First-principles data

O diffusion along the coincidence interface of Mo(110) with N-terminated wurtzite AlN(000-1), matched at 6:5 surface cells, rotated by 19.5°, AlN strained by 1.4% and -0.6% by RPBE (remark: the same calculation in r2SCAN missed its lab check; an idealized interface) → O interstitial migration barrier along [-111] 1.73 eV, O interstitial migration barrier along [1-12] 1.73 eV